Calculated properties

## ordered Mg0.125Zn0.875S0.625Se0.375 (P3m1), Te_S (site 5 of 5), 1 in 15
HSE06 hybrid DFT results
calculated largest Eg near the Fermi energy: 2.763 eV
calculated ε(lowest unoccupied) − ε(highest occupied): 2.763 eV

## Pd8CuIn2 (C2/m)
N12 results
DOS near EF (about ±0.4 eV): 0.601 states/eV per atom

## La2Rh3NiAs4 (P-4m2), Ge_As (site 3 of 3), 25% Ge
HSE06 hybrid DFT results
DOS near EF (about ±0.4 eV): 0.450 states/eV per atom

## YBiO2I2, Br_I (next to 1 Bi, 4 I, 4 O and 4 Y) in a sheet, 1 in 8
HISS results
remark: doubtful
VBM depth below vacuum: 7.15 eV

## V2Pd2C (R-3m), (10-11) surface, 4.9 Å film
HSE12s results
workfunction: 4.27 eV

## Tl2Se5 (C2/m), (110) surface, 12.3 Å film
GLLB-SC results
calculated bandgap: 1.66 eV

## MgPb2Se3 (P-3m1), (10-10)-oriented surface, 7.2 Å film
r2SCAN meta-GGA results
calculated bandgap: 1.36 eV

## VS2 (R3m)
HSE06+D3(BJ) results
average volume per atom: 16.2 Å^3/atom

## Mg4AgIn5 (P4/mmm), (110) surface, 4.5 Å film
DFT-LDA results
remark: doubtful: it includes the strain energy of another functional's geometry
surface energy per unit area: 0.82 J/m2

## Mg2Pd (I4/mcm), (100)-oriented surface, 9.5 Å film
DFT (PBEsol) results
surface energy per unit area: 1.31 J/m2

## Hf4S3Se5 (Pm), Bi substituting for Se (site 2 of 5), 1 in 10
mBEEF results
remark: doubtful
net magnetic moment of the simulation cell (spin only): 0.113 μ_B
largest atomic spin magnetic moment: 0.031 μ_B

## ordered PbS0.5Se0.5 (I41/amd)
HSE06 hybrid DFT results
remark: doubtful: it includes the strain energy of another functional's geometry
enthalpy of formation: -0.58 eV atom⁻¹

## Na2AgAuPb2Se4 (P-1)
DFT (PBEsol) results
average electron effective mass: 0.27 mₑ

## Y3Al2 (P4/mbm), neutral Al_Y (6-fold site), 30-atom cell
DFT (PBEsol) results
DOS near EF (about ±0.4 eV): 1.167 states/eV per atom

## Y3CuSiS7 (P63), Cl_S (site 1 of 3), 1 in 28
HSE06 hybrid DFT results
calculated largest Eg near the Fermi energy: 2.636 eV
calculated ε(lowest unoccupied) − ε(highest occupied): 0.000 eV

## RhPtCu4 (P4/mmm)
LDA (VWN) results
DOS near EF (about ±0.2 eV): 0.777 states/eV per atom